DFT results

compound	system	functional	remark	result
interstitial H at the coincidence interface of tetragonal MoSi2(110) with Ti(0001)	lowest-energy site, 1 solute atom per 0.71 nm², 4:9 coincidence of surface unit cells, 0.1° in-plane rotation, Ti strained by 2.8% and 2.5%	r²SCAN	an idealized interface, with no sites tried inside the Ti	smallest H-Ti spacing around the H solute 1.87 angstrom; Hirshfeld magnetic moment of the H solute 0.00 Bohr magnetons; atomic volume of the H solute (Voronoi) 10.3 Å3
H at the Ir(111)/Ti(0001) coincidence interface	lowest-energy site, 1 solute atom per 1.02 nm², 16:13 coincidence of surface unit cells, 13.9° in-plane rotation, Ti strained by 2.7% and 2.7%	r²SCAN	an idealized interface, with no sites tried inside the Ti; the interface's composition is only metastable; a lower structure may exist	smallest H-Ti spacing around the H solute 1.85 angstrom; Hirshfeld magnetic moment of the H solute 0.00 Bohr magnetons; atomic volume of the H solute (Voronoi) 10.8 Å3
interstitial H at the coincidence interface of Si-terminated NiSi2(111) with Ti-terminated TiN(111)	most stable site, one solute atom per 0.88 nm², matched at 7:12 surface cells, rotated by 10.9°, TiN strained by -2.8% and -2.8%	r²SCAN	an idealized interface, with no sites tried inside the TiN	smallest H-Ti spacing around the H solute 1.85 angstrom; smallest H-Ni spacing around the H solute 2.33 angstrom; smallest H-Si spacing around the H solute 2.50 angstrom; H solute charge from Bader analysis -0.61 e; atomic volume of the H solute (Voronoi) 9.8 Å3